First-principles data

Compound, Space group, System, Functional, Remark, Result, observed
orthorhombic BeAl₂O₄, Pnma, -, r²SCAN+rVV10, -, ΔH_f -3.3 eV per atom, "formation enthalpy = -2300.8 kJ/mol (chrysoberyl, 298 K)"
LiLaNi, P-62m, -, DFT-r2SCAN, -, G 16 GPa; Young's modulus (Y) 43 GPa, -
triclinic Tl₄Zr₃O₁₂, P-1, -, DFT-r2SCAN, -, ΔH_f -2.1 eV per atom, -
TlLa2O2, I4/mmm, -, DFT-r2SCAN, -, average surface energy γ_avg of the Wulff particle 0.67 J/m²; Wulff shape flatness 1.23; Wulff shape elongation 1; formation energy of a 5 nm nanoparticle -2.524 eV per atom, -
CdAl2SiAs4, I-42m, -, r²SCAN+rVV10, -, volumetric mass density 4.44 g/cm3; formation energy with respect to competing phases 5 meV atom⁻¹; cohesive energy 3.63 eV per atom, -
rhombohedral Ag₁₅Hg₂Al₁₅O₃₂, R-3m, -, DFT-HSE06, -, volumetric mass density 6.72 g/cm3; formation energy with respect to competing phases 44 meV atom⁻¹, -
FeInTeO6, P321, -, DFT-HSE06, -, calculated E_g (direct) 3.73 eV, -
trigonal Ti₂₀SnGeS₃₆, P3m1, -, DFT-r2SCAN, -, mean atomic volume 20 Å³/atom, -
rhombohedral Cs₃Pd₂, R-3, (10-10)-oriented surface, DFT-r2SCAN, perhaps lowered by a distortion, γ_surf 0.1 J/m², -
trigonal HfHgB, P-3m1, -, r²SCAN+rVV10, -, volumetric mass density 13.98 g/cm3; formation energy with respect to competing phases -15 meV atom⁻¹; cohesive energy 5.19 eV per atom; N(E_F) 0.19 per eV per atom, -
CdAlSbTe, R3m, (11-20) surface, r²SCAN+rVV10, -, γ_surf 0.5 J/m², -
monoclinic Ag₂CdSiSe₃S, Cm, -, HSE06+D3, -, calculated energy band gap 1.6 eV, -